{"formula": "Cd₄MgSe₅", "sg": "R3m", "xc": "PBE+D3(BJ)", "electron effective mass [electron masses]": 0.08}
{"formula": "Al7GaTe3Se3S2", "sg": "Pm", "xc": "PBE+D3(BJ)", "electron effective mass [electron masses]": 0.60}